PET-OMat-S (machine-learned potential) run on TiHfGe (space group P4/nmm) finished: enthalpy of formation = -0.40 eV atom⁻¹
LDA run on TiTaAl2 (space group P2/m) (remark: doubtful: it includes the strain energy of another functional's geometry) finished: enthalpy of formation = -0.12 eV atom⁻¹
GGA-PBEsol run on ZrTiPdPtSi2 (space group I212121) finished: enthalpy of formation = -0.88 eV atom⁻¹
BEEF-vdW run on SnPb5C4Ge2 (space group P1) finished: enthalpy of formation = 1.05 eV atom⁻¹
HSE run on CuCdInS3 (space group Cm) (remark: doubtful: it includes the strain energy of another functional's geometry) finished: enthalpy of formation = -0.65 eV atom⁻¹
PET-MAD-S 1.6 (machine-learned potential) run on orthorhombic WTiSiN (space group Pmm2) finished: enthalpy of formation = -0.50 eV atom⁻¹
r2SCAN+rVV10 run on NiAu2Zn (space group I-4m2) finished: enthalpy of formation = -0.09 eV atom⁻¹
GGA-PBEsol run on trigonal potassium lithium cadmium sulfide KLiCdS2 (space group P3m1) finished: enthalpy of formation = -1.05 eV atom⁻¹
rev-vdW-DF2 run on Zr4CN2 (space group I4/mmm) finished: enthalpy of formation = -1.48 eV atom⁻¹
r²SCAN run on monoclinic MgCu2GeTe3Se (space group Cm) finished: enthalpy of formation = -0.39 eV atom⁻¹
MACE-MPA-0 (machine-learned potential) run on tetragonal hafnium copper arsenide Hf2CuAs4 (space group P-4m2) finished: enthalpy of formation = -0.61 eV atom⁻¹
GGA-PBEsol run on BaRuP (space group P4/nmm) finished: enthalpy of formation = -0.91 eV atom⁻¹